## Hf₄BN₂ (Cmcm)
r2SCAN results
bulk modulus: 219 GPa

## Li₄Mn₂(PO₄)₃ (P1̄)
r2SCAN+U results
volume: 11.3 Å³/atom

## Zr5Al3C (P63/mcm), (10-11) surface
r2SCAN results
surface energy: 1.96 J/m2

## BaThCl6 (P-6)
r2SCAN+rVV10 results
density: 4.27 g/cm³
energy above competing phases: 9 meV/atom
cohesive energy: 4.80 eV/atom

## Zr8SnSi7 (P-1)
r2SCAN results
shear modulus: 88 GPa
Young's modulus: 219 GPa

## fcc platinum, neutral point defect V_Pt
r2SCAN+rVV10 results
change of the net moment by a vacancy: 0.00 μB

## minrecordite CaZn(CO₃)₂
r2SCAN+U results
magnetic moment: 0.00 μB/atom

## InP3 (R-3m)
r2SCAN+rVV10 results
formation energy: -0.15 eV/atom

## palmierite-type Ba3Nb2O8 (R-3m), (0001) surface, atoms: as cut
G₀W₀@r2SCAN, with the vacuum from r2SCAN results
ionisation energy by G0W0: 5.17 eV
electron affinity by G0W0: -1.55 eV

## Mg₂NiZn₃ (R3̄m)
r2SCAN+rVV10 results
formation energy: -0.24 eV/atom

## BaY₇Mo₈F₄₈ (R3̄)
r2SCAN+U results
remark: the magnetic order is undecided
magnetic moment: 0.17 μB/atom

## Pt₃B (P6₃22)
r2SCAN results
elongation of the equilibrium shape: 1.1
flatness of the equilibrium shape: 1
share of the equilibrium shape on its main form of face: 30 %
mean surface energy of the equilibrium shape: 1.55 J/m²
formation energy of a 5 nm particle: -0.023 eV per atom
sphericity of the equilibrium shape: 0.97